- monoclinic PtI2Br (C2/c, monoclinic): r2SCAN lattice parameter a 6.945 Å, b-axis lattice constant 11.91 Å, length of lattice vector c 13.15 Å, ρ_calc 6.585 g/cm³, average nearest-neighbor distance ⟨dNN⟩ 2.566 Å, conventional unit cell angle β 101.3 °
- tetragonal Sr2MnFeO6 (P4/mmm, tetragonal), neutral Mn vacancy defect (Vac_{Mn}), 40 atoms/cell: r2SCAN density of electronic states g(E) within roughly 0.4 eV on either side of the Fermi level 0.305 states/eV per atom, total magnetic moment per cell 21.19 μB, largest local spin magnetic moment μ_spin 3.167 μB
- Y2C3N6 (C2/m), Ag substituting for Y, 1 in 6: DD-r2SCANH (remark: doubtful: the moment doesn't fit the electron count, so bands are partly filled on this k-mesh) calculated widest gap in the density of states around EF 2.762 eV, calculated occupied-unoccupied gap 0.000 eV, total magnetic moment per cell 1 μB, largest local spin magnetic moment μ_spin 0.217 μB
- (100)-oriented tetragonal Cs2AgAuCl2Br4 surface (I4/mmm, tetragonal), 7.5 Å thick layer: r2SCAN conduction band minimum below the vacuum level 5.10 eV
- tetragonal Ru3CoAl4 (I4/mmm, tetragonal): r2SCAN V/N 12.8 Å3/atom
- MoGe2O6 (C2/c): SevenNet-l3i5 (machine-learned potential) V/N 13.9 Å3/atom
- tetragonal BaMn2Bi2 (I4/mmm, tetragonal), substitutional Sb on the Bi site (Sb_{Bi}), 1 of 10 replaced: MACE-MPA-0 (machine-learned potential) (remark: not the ground state) substitutional energy -0.47 eV
- K2Cd3SnP4 (Cm), (010) surface, 8.6 Å film: HISS calculated energy gap 1.35 eV
- (001)-oriented orthorhombic HfCoSi surface (Pnma, orthorhombic), 14.0 Å thick layer: HSE06 calculated energy gap 0.00 eV
- CdHg4Se3STe (C2221): LDA (remark: doubtful: it includes the strain energy of another functional's geometry) formation enthalpy -0.27 eV atom⁻¹
- (11-20)-oriented rhombohedral SrCaRhGa surface (R3m, rhombohedral), 10.6 Å thick layer: r2SCAN electron work function 2.97 eV
- PbRu2ZrO6 (R3): r2SCAN density of electronic states g(E) within roughly 0.4 eV on either side of the Fermi level 0.422 states/eV per atom, spin polarization P close to the Fermi level -78.82 %, largest local spin magnetic moment μ_spin 0.669 μB
- post-perovskite NaZnF3 (Cmcm): r2SCAN calculated widest gap in the density of states around EF 4.979 eV, calculated occupied-unoccupied gap 4.979 eV
- IrPTe (P213), (001) surface, 9.0 Å film: r2SCAN surface energy γ 1.18 J m-2
- ZnSiO3 (Pnma), (100) surface, 9.8 Å film: PBEsol conduction band minimum below the vacuum level 3.82 eV
- orthorhombic Ta2NbWIr (Fmm2, orthorhombic): LDA calculated energy gap 0.00 eV
- (100)-oriented tetragonal SrAuZnSi2 surface (I-4m2, tetragonal), 6.4 Å thick layer: r2SCAN+SOC electron work function 3.80 eV
- rhombohedral RbLaTl2I6 (R3, rhombohedral), substitutional Cd on the Tl site (Cd_{Tl}) (site 1 of 2), 1 of 6 replaced: r2SCAN substitutional energy 1.39 eV
- hexagonal HfPdZn4 (P6/mmm, hexagonal), neutral N interstitial defect (N_{i}), 36 atoms/cell: HSE06 density of electronic states g(E) within roughly 0.4 eV on either side of the Fermi level 0.247 states/eV per atom
- orthorhombic V5Si (Cmmm, orthorhombic): r2SCAN formation enthalpy -0.28 eV atom⁻¹
- trigonal Ba2Mg6Ge3 (P31m, trigonal), neutral Mg vacancy defect (Vac_{Mg}) (10-fold site), 33 atoms/cell: PBEsol density of electronic states g(E) within roughly 0.4 eV on either side of the Fermi level 0.409 states/eV per atom
- MnPd3Pt2 (C2): PBEsol (remark: not the ground state) V/N 14.5 Å3/atom
- (110)-oriented tetragonal CoNiCu surface (P4mm, tetragonal), 6.9 Å thick layer: HISS calculated energy gap 0.00 eV
- In4N2PAs (P-42m), neutral In vacancy, 32-atom cell: r2SCAN average outward displacement of the defect's nearest neighbors -0.173 Å, maximum host-atom displacement Δr_max 0.864 Å